Computed values

1. the reaction C6H6* → cyclo[CCHCHCHCHCH]* + H* on Ru(10-11): rev-vdW-DF2 (remark: this method missed its lab check) activation energy from the adsorbed reactant 0.57 eV, apparent activation energy relative to the gas-phase reactant -2.10 eV
2. reaction MoH2(EtCp)* → MoH2* + (EtCp)* on Mo(110): rev-vdW-DF2 (remark: this method missed its lab check; a much lower path may exist; DFT didn't follow the whole path) activation energy from the adsorbed reactant 1.51 eV